Computed values

As4Se2S3 (space group C2/c) was studied in rev-vdW-DF2 (remark: doubtful), where its extinction coefficient at 589 nm equals 1.576.

hexagonal TiHfP (space group P-62m) was studied in PBEsol (remark: doubtful: two programs disagree under PBEsol), where its extinction coefficient at 589 nm equals 3.570.